{"compound": "amorphous Ga-Zn oxide (Ga:Zn = 1:2)", "system": "O atom (bonded to 2 Ga and 1 Zn; 3.54 Å from the defect) at interstitial H (charge -1; as a hydroxyl; nearest metals Zn at 2.4 Å, Zn at 2.6 Å, Zn at 2.6 Å, Zn at 2.6 Å and Zn at 2.7 Å)", "method": "DFT-r2SCAN", "remark": "not checked against measurements; a learned potential made the glass; metals trap two of the electrons, and in HSE06 such forms are almost never as stable as charge +1; includes a lasting rearrangement of the glass; without the cell's charged background, about 0.2 eV higher per unit of positive charge; with the core hole its sign may differ", "O 1s XPS binding energy shift (initial-state approximation) referenced to the mean of all O sites in the defect-free film [eV]": 0.10, "initial-state O 1s core-level binding energy shift relative to the same atom in the defect-free structure [eV]": 0.25}
{"compound": "pristine (101) face of TiO2 in the anatase structure", "system": "ordered monolayer of the carboxylic acid C13H23F3O2 (R-COOH → RCOO* + H*, R = 12,12,12-trifluorododecyl, H* on a surface anion), 3.45 molecules/nm², 2 per cell", "method": "rev-vdW-DF2", "remark": "this kind of calculation missed its lab check", "SAM thickness (uncoated surface's top atom to molecules' top atom, H atoms excluded) [Å]": 13.1}
{"compound": "bare bixbyite Y2O3(111)", "system": "etch step PF3(g) → F (on 3 Y) + PF2 (on 1 O and 1 Y) (PF3 breaking its P-F bond), 1.94 nm² cell", "method": "rev-vdW-DF2//r²SCAN+rVV10", "remark": "not checked against measurements", "ΔE_rxn from isolated reactants to product [eV]": -2.79}
{"compound": "OsAl", "space_group": "Pm-3m", "system": "point defect Ru(Al)", "method": "DFT-r2SCAN", "net Bader charge of ruthenium [e]": 0.23, "magnetic moment on the Ru atom [Bohr magnetons]": 1.45, "relaxation volume ΔV_rel [Å3]": 2.5, "nearest Ru–Os separation [Å]": 2.61, "nearest Ru–Al separation [Å]": 3.00}
{"compound": "polar Pca2₁ Hf0.5Zr0.5O2 with cation-site Al and anion-site F fractions of 6.25% and 3.12% respectively", "system": "0 GPa, one Hf15Zr15Al2O62F2 quasirandom supercell, spatially uniform +P to −P switching, cross-plane oxygen motion through Pbcm", "method": "r²SCAN+rVV10", "remark": "this method missed its lab check; real films switch at far lower fields", "intrinsic coercive field for forward switching, from the steepest slope of the energy path [MV/cm]": 14.4, "backward-switching intrinsic E_c, from the steepest gradient of the energy–polarization path [MV/cm]": 14.4}
{"compound": "AlSb (F-43m) with Sn on 6.25% of the Al sites (1.1×10²¹ cm⁻³)", "system": "periodic array of neutral dopants, at the undoped r2SCAN+rVV10 lattice, no spin-orbit coupling", "method": "HSE06 on r²SCAN geometries", "remark": "not checked against measurements; its carriers are neither clearly free nor bound", "computed average energy above E_v of the dopant-induced gap band in the majority-spin channel [eV]": 1.45, "computed lower edge of the spin-up (majority) impurity band in the bandgap relative to E_V [eV]": 1.06, "computed top of the spin-up (majority) in-gap impurity band, referenced to the valence band top [eV]": 1.59, "occupation of the spin-up (majority) impurity band in the bandgap [%]": 95, "Sn-projected weight of the in-gap impurity band (majority spin) [%]": 21, "contribution from the neighbours of Sn to the impurity band in the band gap (majority spin) [%]": 44}
{"compound": "polar o-Hf0.75Zr0.25O2 with 6.25% of the cations replaced by Si", "system": "σ = 0, Hf23Zr7Si2O64 SQS (one configuration), homogeneous P reversal through P4_2/nmc", "method": "r²SCAN+rVV10", "remark": "not checked against measurements; the tetragonal structure is distorted", "total energy change on polarization reversal with the dopant configuration frozen [meV per formula unit]": 3.0, "half the switched polarization along c [μC/cm²]": 41.8}
{"compound": "4H-SiC(0001), with one H on each top Si atom", "system": "etch step (*C)3Si• + FNO(g) → (*C)3SiF + NO(g) (the dangling bond taking F from FNO), 0.98 nm² cell", "method": "r²SCAN+rVV10", "remark": "on the hexagonally stacked one of this polytype's two terraces", "E_HOMO (slab, before reaction, vs. vacuum) [eV]": -5.37, "energy of the lowest unoccupied state of the initial slab, referenced to vacuum [eV]": -3.63, "highest occupied energy level of the slab relative to vacuum after the reaction step and removal of any gaseous product [eV]": -6.32, "E_LUMO − E_vac of the slab (after the step, any gaseous product desorbed) [eV]": -3.50}
{"compound": "clean TiN(100)", "system": "surface Ti atom (bonded to 5 N, and to Cl of the adsorbate; level with the adsorbate-free surface's top heavy atom; one of 4 alike) beside intact adsorbed SnCl4, surface concentration Γ = 0.86 nm⁻²", "method": "r²SCAN ΔSCF on r²SCAN+rVV10 geometries", "remark": "its lab check passed, but had no case like this; its calibration, in a metal, may not carry over", "Ti 2p3/2 binding energy (referenced to the Fermi level, calibrated to one measured line) [eV]": 455.01}
{"compound": "Si(100)-(2×1):Cl with one Cl per dimer atom", "system": "etch step ClF(g) → Cl (on the site's neighbour Si and a further Si) + F (on the site's own Si), with the surface's Si-Si parted, and Si-Cl formed (the first reaction of ClF near the Si-Si dimer bond of (*Si)2(*SiCl)SiCl), 1.18 nm² supercell", "method": "HSE06-D3(BJ)//r²SCAN+rVV10", "remark": "its k-points omit Γ, so the gap may be too wide", "computed energy gap E_g of the thin slab with its surface states prior to the reaction [eV]": 1.95, "E_HOMO (slab, before reaction, vs. vacuum) [eV]": -6.55, "energy of the lowest unoccupied state of the initial slab, referenced to vacuum [eV]": -4.60}
{"compound": "Ga vacancy near the interface between Al2O3 and Ga-terminated GaAs(001)", "system": "IF 1, upper cation-terminated (001) GaAs face against Al2O3, depth 3.2 Å in GaAs, NN: 4 As", "method": "DFT-HSE06", "remark": "one site in one model", "M_tot (spin) for charge state -3 [Bohr magnetons]": 0.00, "minimum As–As distance across the vacancy (q = -3) [Å]": 3.53}
{"compound": "SiH3F* dissociation to SiH3* + F* on the Ti5Si3(0001) surface exposing both Si and Ti", "method": "rev-vdW-DF2", "remark": "not checked against measurements; the program warned about an electronic state", "surface reaction energy ΔE, each adsorbate in its own cell [eV]": -1.06}
{"compound": "amorphous InGaZnO4", "system": "O vacancy holding one H (charge 0; as H on metal; the missing O was bonded to 1 Ga and 2 Zn; nearest metals Zn at 1.9 Å, Ga at 1.9 Å, Zn at 2.2 Å, Ga at 2.8 Å and Zn at 2.9 Å)", "method": "DFT-HSE06", "remark": "not checked against measurements; a learned potential made the glass; the structure isn't a minimum in HSE06", "energy of charge state q minus the mean energy of states q−1 and q+1 (q is never stable when positive) [eV]": 1.63}
{"compound": "wurtzite Al0.67Sc0.33N with 16.7% Y on the cation sublattice", "system": "biaxially strained (+2%) (0001) film, single Al24Sc16Y8N48 SQS, coherent polarization reversal through the layered hexagonal phase", "method": "DFT-r2SCAN", "half the switched polarization along c [μC/cm²]": 75.6}
{"compound": "clean AlSb(110)", "system": "reaction Al(CH3)3(g) → Al(CH3)2* + CH3* (dissociative adsorption; Al(CH3)2 goes to the Sb atom and CH3 to the Al atom) at two bonded surface atoms (bare Al and bare Sb), 1.61 nm² cell", "method": "r²SCAN+rVV10", "transition-state interatomic distance of the Al–Sb bond made in the reaction [Å]": 2.63, "transition-state interatomic distance of the C–Al bond made in the reaction [Å]": 1.99, "d(Al–C) at the TS (bond cleaved) [Å]": 2.86, "lower bound on the TS imaginary frequency [1/cm]": 40}
{"compound": "RuSi", "space_group": "Pm-3m", "system": "in biaxial tension in (100), equal strains in the plane, free along its normal", "method": "DFT-PBEsol", "remark": "past the first instability in r2SCAN", "average in-plane true stress at 8% biaxial strain [GPa]": 34.2, "average in-plane true stress at 10% biaxial strain [GPa]": 38.7, "average in-plane true stress at 12% biaxial strain [GPa]": 41.2, "average in-plane true stress at 14% biaxial strain [GPa]": 41.6, "average in-plane true stress at 16% biaxial strain [GPa]": 40.1}